DFT results

## GaAl2SbAs2 in I-4m2, at 2 GPa
GGA-PBE results
m_e*: 0.08 m_e

## Ti5Sn3 in P6_3/mcm, No. 193, (0001) biaxial strain, ε_∥ = +2.4%, ε_⊥ = 0
GGA-PBE results
⟨d_NN⟩: 2.798 angstrom
shortest bond length from Sn to its first coordination sphere: 2.824 angstrom
maximum first-shell bond length around tin: 3.274 angstrom

## W2MoSi6 in C2/m, No. 12
MACE-MPA-0 (machine-learned potential) results
bulk elastic modulus: 289 GPa

## Ni3WO6 in R3, No. 146
PBE+U results
average volume per atom: 11 A^3/atom

## WHf3O8 in P2/m, No. 10
PET-OMat-S (machine-learned potential) results
lowest optical phonon frequency at Γ (imaginary shown as negative): -390.8 cm⁻¹

## ZrTi3Si4 in Pm, No. 6, at 8 gigapascals
LDA results
average volume per atom: 14 A^3/atom

## Ge2As2Te5 in P-3m1, No. 164, ε_[11-20] = +1%, uniaxial
LDA results
E_strained − E_unstrained: 0.634 meV/atom
uniaxial stress (+ tensile, − compressive): 0.788 GPa

## Si2GeO6 in C222, No. 21, +0.8% biaxial strain parallel to (001)
GGA-PBEsol results
m_e*: 0.54 m_e